DFT results

We ran PET-OMat-S (machine-learned potential) on MnFeNi$_{2}$(100) surface (I-4m2) (3.5 Å thick layer) (remark: not the ground state) and found that its specific surface energy is 2.15 J/m^2.

When W$_{2}$MoSi$_{6}$(001) surface (C222) (6.6 Å thick layer) is calculated with DFT (PBEsol) (remark: doubtful: it includes the strain energy of another functional's geometry), the specific surface energy is 2.36 J/m^2.

We ran DFT-LDA on NaLiS$_{2}$(010) surface (C2/m) (4.6 Å thick layer) (remark: doubtful: it includes the strain energy of another functional's geometry) and found that its specific surface energy is 0.54 J/m^2.

We ran DFT (PBEsol) on RuGe(110) surface (Pm-3m) (10.6 Å thick layer) and found that its specific surface energy is 1.52 J/m^2.

We ran optB88-vdW on CsSbF$_{6}$(11-20) surface (R-3) (11.3 Å thick layer) and found that its specific surface energy is 0.24 J/m^2.

When ScZr$_{2}$C$_{3}$(001) surface (I4/mmm) (6.9 Å thick layer) is calculated with DFT (PBE), the specific surface energy is 1.64 J/m^2.

When the (110) surface of ScTaGe4 (F222) (6.6 Å film) is calculated with DFT (PBEsol), the specific surface energy is 1.55 J/m^2.

We ran SevenNet-l3i5 (machine-learned potential) on TiNiSi(110) surface (F-43m) (9.8 Å thick layer) and found that its specific surface energy is 1.90 J/m^2.

We ran r2SCAN+rVV10 on NiAgCu$_{2}$(010) surface (P2$_{1}$/m) (5.3 Å thick layer) (remark: doubtful: it includes the strain energy of another functional's geometry) and found that its specific surface energy is 1.80 J/m^2.

We ran DFT (r2SCAN) on InGaSb$_{2}$(11-20) surface (P3m1) (8.9 Å thick layer) (remark: doubtful: it includes the strain energy of another functional's geometry) and found that its specific surface energy is 0.39 J/m^2.

When the (010) surface of CoNiGeSi (P21/m) (4.9 Å film) is calculated with RPBE (remark: doubtful: it includes the strain energy of another functional's geometry), the specific surface energy is 1.67 J/m^2.

When InGaPAs(11-20) surface (P3m1) (4.1 Å thick layer) is calculated with DFT (PBEsol), the specific surface energy is 0.45 J/m^2.

We ran DFT (PBEsol) on wurtzite HgSe(11-20) surface (4.3 Å thick layer) and found that its specific surface energy is 0.14 J/m^2.

We ran LDA+U on HfTiO$_{4}$(110) surface (Pmc2$_{1}$) (10.7 Å thick layer) (remark: doubtful: it includes the strain energy of another functional's geometry) and found that its specific surface energy is 0.71 J/m^2.

When the (10-10) surface of TiMoN2 (P-3m1) (9.8 Å film) is calculated with DFT-LDA (remark: doubtful: it includes the strain energy of another functional's geometry), the specific surface energy is 2.40 J/m^2.

We ran DFT (PBE) on the (100) surface of CoCu (C2/m) (12.3 Å film) and found that its specific surface energy is 1.71 J/m^2.

We ran vdW-DF-cx on MoN(11-20) surface (P6$_{3}$/mmc) (7.1 Å thick layer) (remark: doubtful: it includes the strain energy of another functional's geometry) and found that its specific surface energy is 3.00 J/m^2.

When Co$_{2}$NiSi$_{6}$(11-20) surface (P-3m1) (7.5 Å thick layer) is calculated with PET-OMat-S (machine-learned potential), the specific surface energy is 1.53 J/m^2.

We ran DFT (PBE) on Ni$_{2}$Cu$_{5}$(11-20) surface (R-3m) (6.3 Å thick layer) and found that its specific surface energy is 1.79 J/m^2.

When Cd$_{2}$HgSTe$_{2}$(010) surface (Imm2) (4.5 Å thick layer) is calculated with DFT (PBEsol), the specific surface energy is 0.23 J/m^2.

When the (0001) surface of β-Si3N4 (P63/m) (7.3 Å film) is calculated with DFT (PBE), the specific surface energy is 2.69 J/m^2. When Si3N4 (phase not stated) is measured, the mean surface energy is 1.8 J/m² (clean powder).

When Al$_{3}$P$_{2}$As(100) surface (Imm2) (5.8 Å thick layer) is calculated with DFT-LDA, the specific surface energy is 1.07 J/m^2.

We ran DFT (r2SCAN) on TiO$_{2}$-II(001) surface (Pbcn) (4.9 Å thick layer) and found that its specific surface energy is 1.16 J/m^2. As measured, TiO2 (rutile, P42/mnm) has a mean surface energy of 2.2 J/m² (anhydrous surface).

We ran MACE-MPA-0 (machine-learned potential) on CsO$_{3}$Cl(100) surface (Pmn2$_{1}$) (9.8 Å thick layer) and found that its specific surface energy is 0.22 J/m^2.